[r2SCAN meta-GGA] Al3Sc (space group Pm-3m), L12 structure, uniaxial-strain loading normal to (111) (transverse strains zero): minimum eigenvalue of the acoustic tensor at 15% tensile strain = 14.7 GPa